gaseous SbBr3, name: antimony tribromide / binary-encounter-Bethe (BEB) theory on G0W0 levels//ωB97X-D3(BJ) (remark: not checked against measurements) / electron energy at the peak of the ionization cross section 58 eV
subsurface nitrogen occupying an interstitial position in W(110), N adlayer at 10.5 at./nm² (6 at./cell), most weakly held atom buried at its energetically preferred site no more than 2.15 Å down, rest of the layer still on the surface / rev-vdW-DF2 / height of N above the clean surface's top atoms -0.92 Å / distance from N to the nearest W 1.98 Å / distance from N to the nearest other N of the layer 2.78 Å / Bader charge of N -1.52 e